DFT results

- intermetallic VFe3 (Pm-3m): DFT-LDA density of states within about 0.2 eV of the Fermi level 1.235 states/eV per atom, mean Fermi velocity 3.211 10⁵ m/s, spin polarisation near the Fermi level -15.64 %, largest spin moment on one atom 0.755 μB
- intermetallic LaZnAl (C2/m), at the lattice parameters of LaNiAl: AM05 (remark: doubtful: a control may not isolate what it is meant to, or may not be quite as described) density of states within about 0.2 eV of the Fermi level 0.414 states/eV per atom
- Pt2Mo-type Ni2V (Immm), +1.6% equibiaxial strain in (010): HSE12s density of states within about 0.2 eV of the Fermi level 0.644 states/eV per atom, mean Fermi velocity 4.719 10⁵ m/s, energy relative to the unstrained cell 3.571 meV/atom, mean in-plane stress, positive in tension 3.150 GPa
- intermetallic CoCuPd8 (Cmmm), at 3 gigapascals: r2SCAN meta-GGA density of states within about 0.2 eV of the Fermi level 1.060 states/eV per atom, spin polarisation near the Fermi level -57.12 %, largest spin moment on one atom 2.377 μB
- CdI2-type Te2V, (0001) biaxial strain, ε_∥ = -4.5%, ε_⊥ = 0: r2SCAN+D3(BJ)+SOC density of states within about 0.2 eV of the Fermi level 0.631 states/eV per atom, largest spin moment on one atom 1.485 μB, largest orbital moment on one atom, in size 0.029 μB
- Gd3AlC (Pm-3m), -3.6% biaxial strain in the (001) plane: PBEsol+U density of states within about 0.2 eV of the Fermi level 0.559 states/eV per atom, spin polarisation near the Fermi level -20.20 %, largest spin moment on one atom 6.919 μB, energy relative to the unstrained cell 37.39 meV/atom, mean in-plane stress, positive in tension -7.435 GPa
- chromium aluminum boride Cr2AlB (P63/mmc): HSE06 hybrid DFT density of states within about 0.2 eV of the Fermi level 0.185 states/eV per atom
- A15 GeNb3, under uniaxial strain of +0.75% in the [110] direction: r2SCAN+SOC density of states within about 0.2 eV of the Fermi level 1.304 states/eV per atom, uniaxial stress, positive in tension 0.771 GPa
- In4N3Sb (Pm-3m): LAK density of states within about 0.2 eV of the Fermi level 0.446 states/eV per atom
- barium copper silicide BaCu2Si (R-3m): SCAN+rVV10 density of states within about 0.2 eV of the Fermi level 0.403 states/eV per atom, mean Fermi velocity 5.945 10⁵ m/s
- Mo2IrRh (P4/mmm), +1.6% biaxial strain in the (001) plane: MS2 density of states within about 0.2 eV of the Fermi level 0.500 states/eV per atom, mean Fermi velocity 7.037 10⁵ m/s, energy relative to the unstrained cell 12.43 meV/atom, mean in-plane stress, positive in tension 8.888 GPa
- intermetallic V4Pt (C2/m): DFT-LDA density of states within about 0.2 eV of the Fermi level 1.096 states/eV per atom